First-principles data

| compound | theory | remark | result |
|---|---|---|---|
| calcium sulfide (100) grown on lanthanum fluorosulfide (001) | r2SCAN+rVV10 | - | work of interfacial separation 1.17 J/m^2; shortest interatomic distance across the interface 2.69 Å; interface dipole barrier -1.24 eV |
| lead(111) in contact with fluorite-structured lead fluoride (111) | r2SCAN+rVV10 | this method failed a lab check: a work of adhesion's change between two substrates | work of separation (WoS) 0.370 J/m^2; adhesion work (no more than twice the surface energy of the metal) 0.375 J/m^2; equilibrium contact angle 101 deg |
| P4/nmm AcOBr(001) on Pm-3m BaSnO3(100) | r2SCAN+rVV10 | - | work of interfacial separation 0.438 J/m^2; shortest interatomic distance across the interface 2.96 Å; interface dipole barrier -0.992 eV |
| SrSn(010) grown on titanium digermanide (010) | r2SCAN+rVV10 | - | work of interfacial separation 1.05 J/m^2; shortest interatomic distance across the interface 3.35 Å; work function difference (film minus the substrate) -2.70 eV |
| hexagonal carbon(0001) grown on Ca3VN3(010) | r2SCAN+rVV10 | this method failed a lab check: work of separation | work of interfacial separation 0.619 J/m^2 |
| lithium(111) grown on nickel(111), lattice match 2 | r2SCAN+rVV10 | - | work of interfacial separation 2.34 J/m^2; shortest interatomic distance across the interface 2.41 Å; work function difference (film minus the substrate) -2.07 eV |
| Im-3m Ta(110) on F-43m YPtSb(110) | r2SCAN+rVV10 | this method failed a lab check: work of separation | work of interfacial separation 3.39 J/m^2 |
| Pnma CaZrO3(001) on Fd-3m Ge(110), fit 2 | r2SCAN+rVV10 | - | work of interfacial separation 1.33 J/m^2; shortest interatomic distance across the interface 1.91 Å; interface dipole barrier -1.70 eV |
| magnesium(10-10) grown on Fe3Al2Si3(001) | r2SCAN+rVV10 | this method failed a lab check: work of separation | work of interfacial separation 2.27 J/m^2 |
| CuAl(11-2) grown on lanthanum zirconate (110) | r2SCAN+rVV10 | this method failed a lab check: work of separation | work of interfacial separation 0.987 J/m^2 |
| divanadium carbide (010) grown on molybdenum(110) | r2SCAN+rVV10 | - | work of interfacial separation 4.98 J/m^2; shortest interatomic distance across the interface 2.03 Å; work function difference (film minus the substrate) -1.12 eV |
| zirconium disulfide (0001) grown on KLaO2(0001) | r2SCAN+rVV10 | - | work of interfacial separation 0.465 J/m^2; shortest interatomic distance across the interface 3.30 Å; interface dipole barrier 3.55 eV |
| Im-3m K(110) on Cmc21 Zn2PN3(100) | r2SCAN+rVV10 | this method failed a lab check: work of separation | work of interfacial separation 0.676 J/m^2 |
| CuPN2(101) grown on silicon carbide (110) [F-43m] | r2SCAN+rVV10 | - | work of interfacial separation 2.86 J/m^2; shortest interatomic distance across the interface 1.73 Å; interface dipole barrier -0.510 eV |
| iron(II) fluoride (001) grown on CdZnTe2(001) [zincblende (100)] | r2SCAN+rVV10 | - | work of interfacial separation 0.680 J/m^2; shortest interatomic distance across the interface 2.09 Å; interface dipole barrier -0.373 eV |
| CaMg2Sb2(10-11) grown on hexagonal cadmium selenide (10-10) | r2SCAN+rVV10 | - | work of interfacial separation 0.569 J/m^2; shortest interatomic distance across the interface 2.57 Å; interface dipole barrier -1.22 eV |
| P-62m Pd2Si(10-10) on Pnma HfSi(001) | r2SCAN+rVV10 | - | work of interfacial separation 3.23 J/m^2; shortest interatomic distance across the interface 2.32 Å; work function difference (film minus the substrate) 0.932 eV |
| C2/m CuAl(11-2) on Imm2 Cu2SnTe3(010) | r2SCAN+rVV10 | - | work of interfacial separation 1.30 J/m^2; shortest interatomic distance across the interface 2.46 Å; work function difference (film minus the substrate) -0.174 eV |
| nickel disilicide (111) grown on B13C2(0001) | r2SCAN+rVV10 | - | work of interfacial separation 2.83 J/m^2; shortest interatomic distance across the interface 1.90 Å; work function difference (film minus the substrate) -0.496 eV |
| Hf2Te(100) grown on titanium monosilicide (110) | r2SCAN+rVV10 | - | work of interfacial separation 1.90 J/m^2; shortest interatomic distance across the interface 2.66 Å; work function difference (film minus the substrate) -0.0184 eV |
| silver iodide (110) grown on Mg2NF(101), lattice match 2 | r2SCAN+rVV10 | - | work of interfacial separation 0.577 J/m^2; shortest interatomic distance across the interface 2.17 Å; interface dipole barrier 1.08 eV |
| lanthanum tantalate (001) grown on silicon(110), lattice match 2 | r2SCAN+rVV10 | - | work of interfacial separation 1.28 J/m^2; shortest interatomic distance across the interface 1.66 Å; interface dipole barrier -1.78 eV |
| HfSiS(001) grown on boron phosphide (110) | r2SCAN+rVV10 | this method failed a lab check: work of separation | work of interfacial separation 0.291 J/m^2 |
| gallium fluoride (01-12) grown on boron arsenide (110) | r2SCAN+rVV10 | - | work of interfacial separation 0.917 J/m^2; shortest interatomic distance across the interface 1.44 Å; interface dipole barrier 1.88 eV |